At the r2SCAN meta-GGA level, substitutional N on the C site (next to 1 Ti and 3 W) in WTiSiC3 [P3m1, no. 156] (1 in 12) shows a substitution energy of -1.64 eV.

According to HSE06 hybrid DFT, a 2D form of BiSb2GaTe6 [P1, no. 1] (1 layer) has a theoretical band gap of 1.09 eV.

At the OFR2 level, Na5LiO6 [R32] shows a hole mass (harmonic mean over directions) of 2.886 m_e.

According to PET-OMat-S (machine-learned potential), Y3ScIr4 (110) [P4/mmm, no. 123] (4.6 Å film) has a surface energy of 1.29 J/m².

According to SG4, Cd3HgSn2Si2P8 [C2, no. 5] has a theoretical band gap of 0.00 eV.

At the DFT (PBEsol) level, Co2Ru4Ge2Si [Amm2] shows an energy of formation of -0.14 eV per atom.

At the DFT (PBEsol) level, Mn8N (111) [Fm-3m, no. 225] (8.2 Å film) (remark: doubtful) shows a work function of 5.19 eV.

According to HSE06 hybrid DFT, Sc7Rh2Se2 (010) [Imm2, no. 44] (7.0 Å film) has a density of states within about 0.2 eV of the Fermi level of 0.712 states/eV per atom.

According to r2SCAN meta-GGA, a neutral Co vacancy in SrCo2Ga2 [I4/mmm, no. 139] (25-atom cell) has a mean outward shift of the defect site's first shell of neighbours of -0.311 Å and a largest shift of a host atom of 0.386 Å.

According to MS0, substitutional S on the N site (next to 1 Cr, 1 Ti and 4 W) in TiWCr2N2 [P4mm, no. 99] (1 in 8) has a density of states within about 0.4 eV of the Fermi level of 0.436 states/eV per atom.

At the r2SCAN meta-GGA level, neutral N at an interstitial site in Mg2Ir3Zn3 [Amm2, no. 38] (24-atom cell) shows a largest shift of a host atom of 0.228 Å.

According to r2SCAN meta-GGA, Hf4ZnInC2 (11-20) [P-6m2, no. 187] (4.9 Å film) has a density of states within about 0.2 eV of the Fermi level of 0.766 states/eV per atom.

According to DFT (PBEsol), K2TeCl4I2 [I4/mmm, no. 139] has a volume of 33.2 Å³ per atom.

At the r2SCAN meta-GGA level, alpha-CTa2 (11-20) [P-3m1, no. 164] (6.2 Å film) shows a work function of 3.56 eV.

At the r2SCAN meta-GGA level, AgSnCl3 (10-10) [R-3, no. 148] (4.1 Å film) shows an ionization potential of 6.45 eV.

At the r2SCAN meta-GGA level, a neutral Mg vacancy (site 1 of 2) in Mg5CuNi2O8 [P4/mmm] (32-atom cell) (remark: doubtful) shows a mean outward shift of the defect site's first shell of neighbours of 0.142 Å and a largest shift of a host atom of 0.229 Å.

At the DFT (PBEsol) level, a neutral Ta vacancy in Zr4TaN4 [I4/m, no. 87] (36-atom cell, from the pure elements) shows a defect formation energy of 2.76 eV.

At the HSE06 hybrid DFT level, Cd4HgSTe4 (11-20) [R3m, no. 160] (6.8 Å film) shows a mean distance to the nearest neighbour of 2.702 Å, a distance between the film's outermost nuclei of 5.078 Å and a shortest distance between two atoms of 2.474 Å.

At the PBEsol0 level, substitutional Cl on the S site (site 3 of 4) in HfZrS2Se2 [P3m1, no. 156] (1 in 12) (remark: doubtful) shows a theoretical widest gap near the Fermi level of 0.829 eV, a net spin moment of the cell of 0.500 μB and a largest spin moment on one atom of 0.102 μB.

At the r2SCAN meta-GGA level, NbRuCo (10-10) [P63/mmc, no. 194] (14.5 Å film) (remark: doubtful) shows a surface energy of 2.44 J/m².

According to DFT (PBEsol), Sn2MnTe4 [C2/m] has an energy of formation of -0.15 eV per atom.

According to vdW-DF-cx, a neutral V-on-Sb antisite in SbVO4 [I41md] (24-atom cell, from the pure elements) (remark: doubtful: it includes the strain energy of another functional's geometry) has a defect formation energy of -4.53 eV.

According to BEEF-vdW, SnCd3SSe3 [Fmm2] has a density of states within about 0.4 eV of the Fermi level of 0.154 states/eV per atom.

According to r2SCAN meta-GGA, a (11-20) film of KIrS2 (about 11 Å thick (on the ordered crystal's own axes), with Cs for the outermost K) has an electron affinity of 1.96 eV.

At the PBEsol+DMFT level, FeCo4Ga3 [P4/mmm, no. 123] shows a largest lasting moment of a d shell in the paramagnet of 2.557 μB and a largest instantaneous moment of a d shell of 2.771 μB.

According to DFT (PBEsol), a neutral Hf interstitial in CuHf2Bi3 [P-4m2, no. 115] (24-atom cell) has a density of states within about 0.4 eV of the Fermi level of 0.594 states/eV per atom.

According to BEEF-vdW, substitutional Nb on the Fe site in Heusler FeCo2Ga (1 in 8) (remark: doubtful: the average over energy may be far from the value at the Fermi level itself, and can even change the other way) has a density of states within about 0.4 eV of the Fermi level of 0.451 states/eV per atom and a spin polarisation near the Fermi level of -3.44 %.

At the r2SCAN+rVV10 level, Cs2SnHg2Te4 (010) [C2/m, no. 12] (9.4 Å film) shows an electron affinity of 2.99 eV.

At the HSE06 hybrid DFT level, TaNbNi (010) [Fddd, no. 70] (6.3 Å film) shows a theoretical band gap of 0.00 eV.

At the DFT (PBEsol) level, Ga2AsSb (100) [Pmn21, no. 31] (10.4 Å film) shows an ionization potential of 4.73 eV.

According to DFT (PBEsol), Na2SnCl4 [Cmmm] has an energy of formation of -1.47 eV per atom.

According to vdW-DF-C09, substitutional Na on the Ca site (20-fold site) in Ca3Pd2Au7 [C2/m, no. 12] (1 in 9) has a density of states within about 0.4 eV of the Fermi level of 0.357 states/eV per atom.